DFT results

Crystal; Symmetry; System; Method; Remark; Result
amorphous SiO2 with 4.1 OH per nm²; -; "I atom (bonded to Hf; I-Hf 2.69 Å; one of 2 alike) of intact adsorbed HfI4, coverage 0.69 per nm²"; r²SCAN on r²SCAN+rVV10 geometries; "one small patch, and a learned potential made the glass; the surface is metastable, as it has a lower form"; "Bader charge of I (ground state) -0.49 e; Bader charge of I (with the core hole, counting its charge) 0.14 e; adsorbate's gain of Bader electrons with the core hole (which overstates the charge transfer) 0.09; range of the initial-state I 3d5/2 shifts over the like atoms (highest less lowest) 0.05 eV"
bare Si(100) in the p(2×2) buckled-dimer reconstruction; -; "I atom (bonded to Si; one of 3 alike) of intact adsorbed SiI4, areal coverage of 0.85 per square nanometer"; r²SCAN on r²SCAN+rVV10 geometries; at best metastable, as a reacted form is lower; Bader charge of I (ground state) -0.45 e
bare α-Al2O3(0001); -; I atom (bonded to Al of the surface) of reacted HI (split into I (on Al) and H (on O)), coverage 0.73 per nm²; r²SCAN on r²SCAN+rVV10 geometries; other products may be lower; "Bader charge of I (ground state) -0.78 e; Bader charge of I (with the core hole, counting its charge) 0.07 e; adsorbate's gain of Bader electrons with the core hole (which overstates the charge transfer) 0.15"
Mo(110) slab with a p(2×1) array of O adatoms in threefold-coordinated hollows (½ monolayer); -; I atom (bonded to Hf) of intact adsorbed HfI4, areal coverage of 0.89 per square nanometer; r²SCAN on r²SCAN+rVV10 geometries; a charge-transfer final state, so the main line may lie higher; "Bader charge of I (with the core hole, counting its charge) 0.04 e; adsorbate's gain of Bader electrons with the core hole (which overstates the charge transfer) 0.75"
bare (100) face of TiN; -; "I atom (bonded to Ti of the surface; one of 2 alike) of intact adsorbed SiH2I2, areal coverage of 0.86 per square nanometer"; r²SCAN on r²SCAN+rVV10 geometries; partly dissociated, with a bond stretched by over 18%; "Bader charge of I (ground state) -0.57 e; Bader charge of I (with the core hole, counting its charge) 0.01 e; adsorbate's gain of Bader electrons with the core hole (which overstates the charge transfer) 0.48"
tungsten; Im-3m; I_{i} center, lowest-energy site, I coordinated by 9 W, host W pushed off lattice sites; r2SCAN; -; "Bader charge of I -0.60 e; Bader volume of I 17.7 Å³"
Ir(111) slab with a p(2×2) array of O adatoms in threefold fcc positions (¼ monolayer); -; I atom (bonded to 3 Ir of the surface) of reacted SiH2I2 (split into HISi (on Ir and O), OH (with O from the slab, with no bond to the surface) and I (on Ir)), areal coverage of 0.98 per square nanometer; r²SCAN on r²SCAN+rVV10 geometries; other products may be lower; "Bader charge of I (ground state) 0.05 e; Bader charge of I (with the core hole, counting its charge) 0.19 e; adsorbate's gain of Bader electrons with the core hole (which overstates the charge transfer) 0.89"
cadmium telluride; F-43m; iodine on a tellurium site at a coherent twin boundary (CTB) on (111), rotation twin, q = +1; r2SCAN; -; "Bader charge of I (on the site nearest the fault plane) -0.50 e; distance from I to its nearest atom (on the site nearest the fault plane) 3.095 Å; Bader charge of I (far from the fault) -0.50 e; distance from I to its nearest atom (far from the fault) 3.1 Å"
bare cubic TaN(100), distorted; -; "I atom (in H2ISi; bonded to Si, and to Ta of the surface) of reacted SiH2I2 (split into H2ISi (on Ta) and I (on Ta)), coverage 0.65 per nm²"; r²SCAN on r²SCAN+rVV10 geometries; "the thin slab distorts; the surface is metastable, as it has a lower form; other products may be lower"; "Bader charge of I (ground state) -0.51 e; Bader charge of I (with the core hole, counting its charge) 0.02 e; adsorbate's gain of Bader electrons with the core hole (which overstates the charge transfer) 0.54"
gaseous hafnium tetraiodide (HfI4); -; "I atom (bonded to Hf; one of 4 alike), single molecule in vacuum"; r²SCAN on r²SCAN+rVV10 geometries; -; "Bader charge of I (ground state) -0.48 e; Bader charge of I (with the core hole, counting its charge) 0.16 e"
bare (110) face of RuAl; -; "I atom (bonded to Si, and to Ru of the surface; one of 2 alike) of intact adsorbed SiH2I2, areal coverage of 1.00 per square nanometer"; r²SCAN on r²SCAN+rVV10 geometries; at best metastable, as a reacted form is lower; "Bader charge of I (ground state) -0.42 e; Bader charge of I (with the core hole, counting its charge) -0.06 e; adsorbate's gain of Bader electrons with the core hole (which overstates the charge transfer) 0.75"
ruthenium (0001) bearing a complete H adlayer in the fcc positions; -; "I atom (in I3Si; bonded to Si; one of 3 alike) of reacted SiI4 (split into I3Si (on Ru) and I (on Ru)), areal coverage of 0.99 per square nanometer"; r²SCAN on r²SCAN+rVV10 geometries; other products may be lower; "Bader charge of I (ground state) -0.46 e; Bader charge of I (with the core hole, counting its charge) 0.04 e; adsorbate's gain of Bader electrons with the core hole (which overstates the charge transfer) 0.72"
gaseous germanium tetraiodide (GeI4); -; "I atom (bonded to Ge; one of 4 alike), single molecule in vacuum"; r²SCAN on r²SCAN+rVV10 geometries; -; "Bader charge of I (ground state) -0.24 e; Bader charge of I (with the core hole, counting its charge) 0.27 e"
Rh; Fm-3m; I migration by the interstitial mechanism, on the way I takes a site of Rh and pushes that atom out, at the highest saddle for diffusion in three dimensions, I next to 12 Rh, host Rh displaced off the lattice sites; r2SCAN; -; "Bader charge of I 0.28 e; Bader volume of I 16.7 Å³"